Q: What does r²SCAN+rVV10 give for the reaction [C2H3O2]* + Mo(MeCp)(CO)2(NO) → [C2H3O2]Mo(MeCp)(CO)(NO)* + CO (Mo(MeCp)(CO)2(NO) = dicarbonyl(methylcyclopentadienyl)(nitrosyl)molybdenum) at a full inhibitor layer of acetic acid (bound by AcOH + NH2* → C2H3O2* + NH3; 4.3 per nm²) on amorphous Si3N4 with 4.3 NH2 and 4.3 NH per nm² (1.16 nm² cell) (remark: not checked against measurements; an unconfirmed saddle; its edge-sharing tetrahedra may be unusually reactive; one patch of a glass that a learned potential made; the slab has a lower form)?
A: The ETS relative to the separated reactants is 1.10 eV and the energy barrier with respect to the adsorbed state is 1.99 eV.

Task: estimate the rev-vdW-DF2//r²SCAN+rVV10 result for the reaction Ru(tmm)(CO)3 → Ru(CO)3* + tmm* (Ru(tmm)(CO)3 = tricarbonyl(trimethylenemethane)ruthenium) at a full inhibitor layer of benzotriazole (bound by benzotriazole → C6H4N3* + ½ H2; 4.7 per nm²) on bare Cu(111) (1.48 nm² cell) (remark: not checked against measurements; a surface atom is drawn up, over an unknown barrier; from a constrained structure, not a true saddle; its electronic state is in doubt).
Answer: ETS relative to the separated reactants 3.38 eV, energy barrier with respect to the adsorbed state 3.74 eV and change in transition-state energy on inhibition, inhibited minus uninhibited, most favourable site on each surface 3.38 eV